crystal & space group & method & result \\
\hline
Li$_{4}$MnU$_{3}$Se$_{8}$ & R-3m & r2SCAN & avg. Bader charge (Li) 0.91 e; avg. Bader charge (Mn) 1.20 e; avg. Bader charge (U) 1.86 e; avg. Bader charge (Se) -1.30 e \\
Li$_{2}$PbPuCl$_{8}$ & P-1 & r²SCAN+U & avg. Bader charge (Li) 0.90 e; avg. Bader charge (Pb) 1.37 e; avg. Bader charge (Pu) 2.30 e; avg. Bader charge (Cl) -0.69 e \\
Eu$_{2}$Mg$_{3}$H$_{10}$ & C2/m & r2SCAN & avg. Bader charge (Eu) 1.47 e; avg. Bader charge (Mg) 1.66 e; avg. Bader charge (H) -0.79 e \\
La$_{2}$Ag$_{6}$Zn$_{3}$ & P-62m & r2SCAN & avg. Bader charge (La) 1.51 e; avg. Bader charge (Ag) -0.42 e; avg. Bader charge (Zn) -0.17 e \\
Gd$_{6}$Al$_{2}$SiS$_{14}$ & P3 & r2SCAN & avg. Bader charge (Gd) 1.97 e; avg. Bader charge (Al) 2.35 e; avg. Bader charge (Si) 2.72 e; avg. Bader charge (S) -1.37 e \\
NbPtAl & P6$_{3}$/mmc & r2SCAN & avg. Bader charge (Nb) 0.98 e; avg. Bader charge (Pt) -2.69 e; avg. Bader charge (Al) 1.71 e \\
Sr3ReH7 & P63/mmc & r2SCAN & avg. Bader charge (Sr) 1.47 e; avg. Bader charge (Re) 0.06 e; avg. Bader charge (H) -0.64 e \\
Au$_{2}$PdSn & P4/mmm & r2SCAN & avg. Bader charge (Au) -0.32 e; avg. Bader charge (Pd) -0.17 e; avg. Bader charge (Sn) 0.82 e \\
Sr$_{3}$Pt$_{3}$Zn & Cmcm & r2SCAN & avg. Bader charge (Sr) 1.33 e; avg. Bader charge (Pt) -1.37 e; avg. Bader charge (Zn) 0.12 e \\
InCrO3 & R-3 & r²SCAN+U & avg. Bader charge (In) 1.94 e; avg. Bader charge (Cr) 1.88 e; avg. Bader charge (O) -1.27 e \\
LaRh$_{6}$Si$_{3}$Sb & P-6m2 & r2SCAN & avg. Bader charge (La) 1.59 e; avg. Bader charge (Rh) -0.62 e; avg. Bader charge (Si) 0.50 e; avg. Bader charge (Sb) 0.66 e \\
Y$_{3}$Mg$_{4}$Rh$_{4}$ & Immm & r2SCAN & avg. Bader charge (Y) 1.62 e; avg. Bader charge (Mg) 1.45 e; avg. Bader charge (Rh) -2.66 e \\
Mn$_{2}$Ni$_{3}$Si & P6$_{3}$/mmc & r2SCAN & avg. Bader charge (Mn) 0.75 e; avg. Bader charge (Ni) -0.55 e; avg. Bader charge (Si) 0.17 e \\
La$_{5}$Y$_{3}$P$_{8}$ & R-3m & r²SCAN+rVV10 & avg. Bader charge (La) 1.70 e; avg. Bader charge (Y) 1.87 e; avg. Bader charge (P) -1.76 e \\
Rb3K3CrBr8 & C2/m & r²SCAN+U+rVV10 & avg. Bader charge (Rb) 0.84 e; avg. Bader charge (K) 0.84 e; avg. Bader charge (Cr) 1.30 e; avg. Bader charge (Br) -0.79 e \\
V$_{5}$Mn & C2/m & r2SCAN & avg. Bader charge (V) 0.19 e; avg. Bader charge (Mn) -0.96 e \\
C$_{17}$H$_{16}$N$_{2}$O$_{3}$ & P-1 & r²SCAN+rVV10 & avg. Bader charge (C) 0.10 e; avg. Bader charge (H) 0.08 e; avg. Bader charge (O) -0.69 e; avg. Bader charge (N) -0.45 e \\
KC2O4N5·2H2O & P1 & r²SCAN+rVV10 & avg. Bader charge (K) 0.89 e; avg. Bader charge (C) 1.44 e; avg. Bader charge (O) -0.74 e; avg. Bader charge (N) -0.37 e; avg. Bader charge (H) 0.62 e \\
ordered Ba$_{2}$SeBr$_{0.5}$Cl$_{0.5}$ & P2/m & r²SCAN+rVV10 & avg. Bader charge (Ba) 1.27 e; avg. Bader charge (Se) -1.57 e; avg. Bader charge (Br) -0.97 e; avg. Bader charge (Cl) -0.97 e \\
CuH$_{8}$C$_{10}$O$_{4}$F$_{6}$ & P-1 & r²SCAN+rVV10 & avg. Bader charge (Cu) 1.20 e; avg. Bader charge (H) 0.08 e; avg. Bader charge (C) 0.69 e; avg. Bader charge (O) -1.18 e; avg. Bader charge (F) -0.68 e \\
Sr2CaPd4As3 & P-4m2 & r2SCAN & avg. Bader charge (Sr) 1.41 e; avg. Bader charge (Ca) 1.33 e; avg. Bader charge (Pd) -0.55 e; avg. Bader charge (As) -0.65 e \\
RbSrTaS$_{4}$ & P2$_{1}$/m & r²SCAN+rVV10 & avg. Bader charge (Rb) 0.84 e; avg. Bader charge (Sr) 1.56 e; avg. Bader charge (Ta) 2.04 e; avg. Bader charge (S) -1.11 e \\
TlBiHgCl$_{6}$ & P-31c & r²SCAN+rVV10 & avg. Bader charge (Tl) 0.79 e; avg. Bader charge (Bi) 1.76 e; avg. Bader charge (Hg) 0.97 e; avg. Bader charge (Cl) -0.59 e \\
Y$_{3}$Mg$_{3}$Pd$_{2}$Al & P-62m & r2SCAN & avg. Bader charge (Y) 1.55 e; avg. Bader charge (Mg) 1.31 e; avg. Bader charge (Pd) -2.74 e; avg. Bader charge (Al) -3.11 e \\